First-principles data

Formula & Space group & Case & Functional & Result \\
\hline
Au4Cu4In & I4/m & (100) surface, 12.1 Å film & HISS & calculated band gap E$_{g}$ 0.00 eV \\
Hf$_{2}$Zr$_{3}$TiIn$_{2}$ & Fmmm & - & DFT (r2SCAN) & volumetric mass density 8.846 g/cm³; avg. NN distance r$_{NN}$ 3.109 Å; cell length a 8.786 Å; cell length b 8.801 Å; unit-cell parameter c 8.818 Å; mean bond length at the Ti site for 12-fold coordination 3.112 Å \\
TaNbWSi$_{6}$ & Fmm2 & - & DFT (r2SCAN) & density of states N(E) averaged over approximately E$_{F}$ ± 0.2 eV 0.244 states/eV per atom \\
SnHgSe$_{2}$ & R3m & - & BEEF-vdW & calculated band gap E$_{g}$ 0.60 eV \\
InAlSb2 & R3m & Zn substituting for Al (site 2 of 2), 1 in 8 & r2SCAN+rVV10 & substitutional energy 0.57 eV \\
Cs$_{2}$UO$_{4}$ (cesium uranate) & I4/mmm & (100) face, 10.9-Å-thick slab & hybrid DFT (HSE06) & CBM depth below vacuum 1.25 eV \\
SrNbIr & P4/nmm & W substituting for Nb, 1 in 8 & r2SCAN+SOC & density of states N(E) averaged over approximately E$_{F}$ ± 0.4 eV 0.741 states/eV per atom \\
(100)-oriented MgLaNO surface & Pca2$_{1}$ & 5.7-Å-thick slab & HISS & IP 4.15 eV \\